r²SCAN gives gallium tantalum niobium oxide (Ga2TaNbO8) (I-42d, No. 122) a hole effective mass mh* harmonically averaged over directions of 1.355 m₀ and a mixing energy relative to GaNbO4 and GaTaO4 in the I-4m2 structure of 0.477 meV atom⁻¹. PBEsol predicts that a neutral In interstitial (In_i) in B1 indium nitride (32 atoms per supercell) (remark: doubtful) has a near-Fermi-level density of states (DOS, window half-width ≈ 0.4 eV) of 0.162 states/eV per atom. LDA gives the (001) facet of intermetallic TiAl4 (C2/m, No. 12) (10.2 Å thick film) a WF of 3.81 eV. PBE predicts that the (010) facet of strontium zirconium aluminum germanide (SrZrAl2Ge2) (Imm2, No. 44) (4.2 Å thick film) has a near-Fermi-level density of states (DOS, window half-width ≈ 0.2 eV) of 0.669 states/eV per atom. rigid-ion Morse (force field) predicts that the (010) facet of ordered Mg0.8Zn0.2O (Immm, No. 71) (4.2 Å thick film) has a γ_surf of 1.07 J/m2. PET-MAD-S 1.6 (machine-learned potential) gives fcc silver a Hill-averaged shear modulus GH of 30.06 GPa, an isotropic Young's modulus in the Voigt–Reuss–Hill (VRH) scheme of 80.57 GPa, a C11 of 107.1 GPa, a C12 of 72.36 GPa, a C44 of 43.40 GPa and a Voigt-Reuss-Hill Poisson ratio ν_VRH of 0.340. When it is measured, the shear modulus is 29 GPa (fcc), the Young's modulus is 79 GPa (fcc), the C11 is 124 GPa (fcc, 298 K), the C12 is 93 GPa (single crystal, 300 K), the C44 is 46.1 GPa (fcc, 298 K) and the Poisson's ratio is 0.37 (fcc, 298 K). LDA gives the (11-20) facet of YNaOS (P3m1, No. 156) (4.2 Å thick film) a theoretical minimum direct band gap of 2.809 eV. PBEsol gives neutral antisite Cr on the Nb sublattice (Cr_Nb) (site 2 of 2) in chromium niobium sulfide (CrNb3S6) (P6322, No. 182) (40-atom supercell, referenced to the pure elements) an energy of formation of 2.12 eV.